{"compound": "zinc blende silicon carbide", "system": "complex of O at the C position and a C antisite on the Si site, in its lowest form at each charge", "method": "r2SCAN", "remark": "not checked against measurements", "minimum eigenvalue of the elastic dipole tensor P(q = +1), electron chemical potential at the VBM (positive for a defect that expands the host) [eV]": -20.7, "intermediate principal value of the force dipole tensor (elastic dipole, positive for dilation of the crystal) in the +1 charge state, EF at the valence band top [eV]": -20.7, "maximum eigenvalue of the elastic dipole tensor Pij for q = +1 and EF = E_VBM (positive = expansive) [eV]": 7.2}
{"compound": "monoclinic HfO2", "space_group": "P21/c", "system": "interstitial N next to interstitial N, in its lowest form at each charge", "method": "r2SCAN", "remark": "not checked against measurements", "lowest principal elastic dipole moment at charge 0 (positive sign: defect expands the lattice) [eV]": 10.1, "middle principal value of the elastic dipole tensor Pij at q = 0 (positive = expands the crystal) [eV]": 14.6, "maximum eigenvalue of the elastic dipole tensor Pij for q = 0 (positive = expansive) [eV]": 18.8}